Computed values

crystal  symmetry  system  theory  remark  result
wurtzite CdS (P6₃mc) with an I-for-S substitution of 6.25%, 1.2×10²¹ per cm³  -  periodically repeated neutral impurity, at the pure host's r2SCAN+rVV10 lattice constants, SOC not included  TASK on r2SCAN geometries  not checked against measurements  free electrons per dopant 1
RuO₄(ads) → RuO₃(ads) + O(ads) over Cl-precovered (6.2 per nm²) Ru/Si-terminated RuSi(110) of the CsCl type  -  A = 0.97 nm²  harmonic transition-state theory on rev-vdW-DF2  this method missed its lab check on clean surfaces' barriers; the surface itself rearranges; the layer rearranges into a higher form than its reference, and a lower one may exist; the saddle has no imaginary mode on a rigid slab; the search may have missed a lower arrangement of the layer; may be too fast, as any rise to the separated fragments isn't counted  log10(k_f/s⁻¹) at 200 °C 11.0; log10(k_f/s⁻¹) at 300 °C 11.4; log10(k_f/s⁻¹) at 400 °C 11.6
SiH2I2 adsorbed on Ni/Si-terminated NiSi(111) precovered with 1.9 (Cp) per nm²  -  1.54 nm² cell  rev-vdW-DF2  an adsorbed state may be short-lived  q_Bader(ads) -0.06 e; ΔΦ_ads 0.37 eV; maximum harmonic vibrational wavenumber of the adsorbate 2178 cm⁻¹
Si2N2O  Cmc21  P on Si's site next to P on Si's site, charge -1, spin 1/2, about C1 symmetry, nucleus: Si with 1 O at 1.63 Å and 3 N at 1.71 to 1.74 Å, 2.98 Å from the atom with the most spin  HSE06  this charge is never the stable one; the isotropic part lacks core polarization  ²⁹Si isotropic hf coupling (A_xx + A_yy + A_zz)/3 -55.2 MHz; A_dip(²⁹Si) (A∥ = A_iso + 2A_dip) -2.66 MHz
bare buckled-dimer Si(100)-p(2×2) + H (5.1 nm⁻²)  -  recoil ejection of H from the surface, 1.18 nm² slab at 0 K, outermost H launched along the outward normal, 1 bond to substrate Si  r2SCAN  on a coarse k-mesh that may miss the band edges  computed VBM–CBM gap of the slab before the recoil kick 1.06 eV
hexagonal dipalladium silicide  P6̄2m, #189  Mn in solid solution, chemical potentials bounded by the elemental phases or spontaneous vacancy formation, competing compounds not considered  optB86b-vdW on r2SCAN geometries  the same calculation in r2SCAN missed its lab check  activation energy for Pd-vacancy-mediated diffusion at equilibrium under Pd-rich conditions, referenced to the most stable site 4.18 eV; activation energy for Pd-vacancy-mediated diffusion at equilibrium under Si-rich conditions, referenced to the most stable site 1.77 eV
monoclinic hafnium dioxide  P2₁/c, #14  Sr_Hf–Hᵢ pair, energetically preferred configuration in each charge state  HSE06  the pair may not be bound; not checked against measurements  min eig(P_ij), elastic dipole tensor, q = -3, E_F − E_VBM = 0 (positive for expansion) 15.9 eV; middle eigenvalue of the elastic dipole tensor, charge state -3, E_F at the valence band maximum (positive for lattice expansion) 18.8 eV; largest principal value of the elastic dipole tensor in charge state -3 with the Fermi level at the VBM (positive for lattice expansion) 30.4 eV
•C≡Si3 center with S added close to the SiO₂/4H-SiC{0001} interface  -  4H-SiC(0001̄) C-face/SiO₂, interface no. 2, 1.0 Å on the semiconductor side  HISS  one site in one model; a lower structure may be missing; the same calculation in HSE06 missed its lab check  E_t − E_v (+1/0), 4H-SiC 0.75 eV; E_t − E_v (0/-1), 4H-SiC 2.01 eV
a shorted capacitor of polar (Pca21) ZrO2 (001) between Al(111) electrodes  -  8 cation planes thick, fcc Al strained to fit the film, abrupt single-domain model, polarization counted from cubic fluorite  PBEsol on r2SCAN+rVV10 geometries  the same calculation in r2SCAN+rVV10 missed its lab check; the electrode is strained by up to 6.5%; includes any change in the interface's bonding  Φ_n(P away from electrode) − Φ_n(P toward electrode) -0.22 eV
silicon atom replacing ruthenium at the Σ3 [11̄0](112) symmetric tilt grain boundary in RuAl of CsCl type  -  Ru substitutional site, 1.3 Å off the boundary plane, 1 solute/0.87 nm²  r2SCAN  not checked against measurements; the host has moments that may be an artifact  energy change on moving the solute from a substitutional site in bulk RuAl to the segregation site -0.74 eV
clean (112̄0) face of InN  -  reaction H2O(g) → OH* + H* (dissociative adsorption; OH goes to the In atom and H to the N atom) at two bonded surface atoms (bare In and bare N), surface supercell of 1.40 nm²  transition-state theory on rev-vdW-DF2//r2SCAN+rVV10  r2SCAN+rVV10 missed its lab check on barriers; a higher saddle may lie on the way  log₁₀ of the rate of crossing the barrier from the gas, per free site, in s⁻¹, at p = 1 Torr and T = 550 °C 4.8; log₁₀ of the rate of crossing the barrier from the gas, per free site, in s⁻¹, at p = 1 Torr and T = 700 °C 4.5; common logarithm of the rate constant in s⁻¹ for the adsorbed reactant to cross the barrier at 400 °C 7.2; common logarithm of the rate constant in s⁻¹ for the adsorbed reactant to cross the barrier at 550 °C 8.3; common logarithm of the rate constant in s⁻¹ for the adsorbed reactant to cross the barrier at 700 °C 9.1
ordinary Si-Si bond close to the interface of SiO₂ with Si₀.₇₅Ge₀.₂₅(001) coherently strained to Si  -  1.6 Å into the Si0.75Ge0.25 from interface 1, total charge 0, reaction: Si-Si + H2S → Si-SH + H-Si  r2SCAN  one path at one site in one model; an end point may not be fully relaxed; more than one step, with one saddle converged; not checked against measurements  transition-state energy relative to the isolated neutral site and gas-phase H₂S 2.80 eV